Calculated properties

harmonic transition-state theory on rev-vdW-DF2 predicts that the reaction H2* + Cl* → HCl* + H* on Si-terminated C54-TiSi2(111) (remark: this method missed its lab check on barriers; DFT didn't follow the whole path) has a log10 of the forward rate constant in s⁻¹ (200 °C, per site at unit coverages) of 0.7, a log10 of the forward rate constant in s⁻¹ (300 °C, per site at unit coverages) of 2.2, a log10 of the forward rate constant in s⁻¹ (400 °C, per site at unit coverages) of 3.2 and a log10 of the backward rate constant in s⁻¹ (300 °C, per site at unit coverages) of 9.6.
HSE06-D3(BJ)//r²SCAN+rVV10 predicts that the reaction Br* + H* → HBr(g) (recombinative desorption) at the two atoms of one dimer (Ge-Br and Ge-H) on otherwise chlorine-covered, 2×1-reconstructed (001) surface of silicon (simulation cell of area 2.36 nm²) (remark: not checked against measurements) has a reaction energy (to the separated products) of 2.32 eV, a reaction energy (to the adsorbed products, before desorption) of 1.59 eV and a desorption energy of the gaseous product of 0.73 eV.
r2SCAN meta-GGA predicts that AlN in P63mc, #186 (hexagonal wurtzite, tensile loading parallel to [0001], cell otherwise free to deform) has a distance between the Al-N neighbours that the load stretches most (at 0% tensile strain) of 1.899 Å, a distance between the Al-N neighbours that the load stretches most (at 1% tensile strain) of 1.907 Å, a distance between the Al-N neighbours that the load stretches most (at 2.5% tensile strain) of 1.922 Å, a distance between the Al-N neighbours that the load stretches most (at 5% tensile strain) of 1.953 Å, a distance between the Al-N neighbours that the load stretches most (at 7.5% tensile strain) of 1.991 Å and a distance between the Al-N neighbours that the load stretches most (at 10% tensile strain) of 2.036 Å.
r²SCAN-D4//ωB97X-D3(BJ) predicts that the gas-phase dissociative ionization e⁻ + BMe2(SMe) → BMe(SMe)⁺ + CH3 + 2 e⁻ (remark: not checked against measurements) has a thermochemical threshold energy at 0 K of 10.45 eV.